{"formula": "K3ZnF6", "sg": "I4/m", "case": "substitutional barium impurity at the potassium site (8-fold site), substituted fraction x = 1/9", "xc": "DFT (PBEsol)", "substitution energy E_sub [eV]": -5.63}
{"formula": "HfZr3O", "sg": "R-3m", "case": "substitutional sulfur impurity at the oxygen site, substituted fraction x = 1/7", "xc": "DFT (PBEsol)", "substitution energy E_sub [eV]": 2.91}
{"formula": "TiCoAl", "sg": "P63/mmc", "case": "Ga substituting for Al (site 1 of 2), 1 in 12", "xc": "MACE-MPA-0 (machine-learned potential)", "substitution energy E_sub [eV]": 0.10}
{"formula": "ZrMoSeTe3", "sg": "P3m1", "case": "substitutional iodine impurity at the tellurium site (site 3 of 3), substituted fraction x = 1/12", "xc": "HSE06 hybrid DFT", "remark": "doubtful: it includes the strain energy of another functional's geometry", "substitution energy E_sub [eV]": -0.35}
{"formula": "RbGeFBr2", "sg": "P21/m", "case": "substitutional indium impurity at the germanium site, substituted fraction x = 1/6", "xc": "MACE-MPA-0 (machine-learned potential)", "substitution energy E_sub [eV]": 0.32}
{"formula": "Ca5GaGe2", "sg": "I4/mcm", "case": "substitutional indium impurity at the germanium site, substituted fraction x = 1/8", "xc": "DFT (PBEsol)", "substitution energy E_sub [eV]": 0.94}
{"formula": "Cd4Zn3S4Se3", "sg": "R3m", "case": "substitutional nitrogen impurity at the sulfur site (site 3 of 4), substituted fraction x = 1/12", "xc": "HSE06 hybrid DFT", "substitution energy E_sub [eV]": 4.41}
{"formula": "SrGa2O4", "sg": "Ama2", "case": "F substituting for O (site 1 of 3), 1 in 24", "xc": "r2SCAN+D3(BJ)-ATM", "substitution energy E_sub [eV]": 1.25}
{"formula": "Ba2Au2SnAs", "sg": "P-6m2", "case": "substitutional gallium impurity at the arsenic site, substituted fraction x = 1/4", "xc": "DFT-LDA", "remark": "doubtful: it includes the strain energy of another functional's geometry", "substitution energy E_sub [eV]": 0.97}
{"formula": "Ga8PAs7", "sg": "R3", "case": "substitutional germanium impurity at the gallium site (site 2 of 4), substituted fraction x = 1/16", "xc": "MACE-MPA-0 (machine-learned potential)", "substitution energy E_sub [eV]": 0.40}
{"formula": "chalcopyrite silver gallium diselenide", "case": "substitutional cadmium impurity at the silver site, substituted fraction x = 1/10", "xc": "PET-MAD-S 1.6+D3(BJ) (machine-learned potential)", "substitution energy E_sub [eV]": -0.57}
{"formula": "Sc5SnBi4", "sg": "I4/m", "case": "substitutional arsenic impurity at the bismuth site, substituted fraction x = 1/12", "xc": "r2SCAN meta-GGA", "substitution energy E_sub [eV]": -1.23}